Simulation summary

## cubic MnAuNiIn (F-43m, No. 216), under +2.25% shear between [110] and [001]
PBEsol results
net magnetic moment: 1.00 μB per atom

## rhombohedral Fe4PtNi2 (R-3m, No. 166), keeping the Fe4CoNi2 lattice
PBE results
net magnetic moment: 1.80 μB per atom